DFT results

gaseous PbI3⁻, singlet, anion of: lead triiodide
functional: ωB97X-D3(BJ)
net Hirshfeld charge on the Pb atom: 0.18 e
Hirshfeld charge on each I atom: -0.39 e

amorphous SiO2 with 4.1 Si-CH3 per nm², Al atom (bonded to 3 Cl, and to O of the surface) of intact adsorbed AlCl3, coverage 0.69 per nm²
functional: PBEsol ΔSCF on r²SCAN+rVV10 geometries
remark: its lab check passed, but had no case like this; one small patch, and a learned potential made the glass; its calibration, in a metal, may not carry over
Al 2p3/2 BE (vs. E_vac of the adsorbate-free surface, one-point calibration to experiment): 79.84 eV

amorphous SiO2 with one OH group to six Si (modelled as Si36O75H6), reaction Si-O + HCl → Si-Cl + H-O of one molecule with one Si-O bond, at one 1.61 Å bond picked for a low product, with the attacked Si bonded to 4 O, and the leaving O to 2 Si at an angle of 141° to the bond
functional: r²SCAN+rVV10
remark: this method missed its lab check on reaction energies; the glass is a bond-switching model
free energy change of the reaction at 25 °C with every gaseous species at 1 bar: 0.33 eV
free energy change of the reaction at 400 °C with every gaseous species at 1 bar: 0.91 eV
free energy change of the reaction at 900 °C with every gaseous species at 1 bar: 1.64 eV

the first transition state in the aqueous cleavage of the Ge-O bond of Ge(OH)3-OGeH3 (a cluster model of GeO2) by water, 3 further explicit waters, in pure water, associative path; at this point: Ge-O forms
functional: ωB97M-V/SMD//B3LYP-D4
Ge–O(leaving group) Wiberg bond index: 0.75
IAO charge on the central Ge atom: 1.74 e
partial charge on the leaving oxygen from intrinsic atomic orbital analysis: -0.92 e
Ge-O Wiberg bond order (forming bond): 0.18

C₄H₁₃N₃ dissolved in water, singlet; ligand, in any protonation state: diethylenetriamine
functional: B3LYP-D4/C-PCM with no outer waters
harmonic frequency of the highest-energy normal mode: 3567 cm-1

amorphous HfO2 with 6.7 F per nm², reaction HfI3* + F* → Hf vacancy + HfFI3(g) at a top Hf atom (originally bonded to 5 F and 1 O), 1.19 nm² cell
functional: r²SCAN+rVV10
remark: not checked against measurements; a state may be metastable; one patch of a glass that a learned potential made; the surface is metastable, as it has a lower form
desorption energy (E_des) of the etch product: 4.05 eV

amorphous indium gallium oxide (1:2 In:Ga) with one O replaced by Cl, threefold O site in the pristine host with Ga at 1.82 Å and In at 2.10 and 2.21 Å, EF = EC, ½Cl₂ and ½O₂ as references
functional: HSE06 hybrid DFT
remark: a learned potential made the glass; not checked against measurements; one site in one model; includes a lasting rearrangement of the glass
defect formation energy, q = -1: 2.54 eV

the reaction Si2H6* → SiH3SiH2* + H* on Rh(111) precovered with 6.0 Cl per nm², 1.01 nm² cell
functional: optB88-vdW//rev-vdW-DF2
remark: not checked against measurements; it may split as it lands; a bond is so stretched that an adsorbate may be little more than its pieces; an adsorbed state may be short-lived
ΔrE for separately adsorbed species: -2.55 eV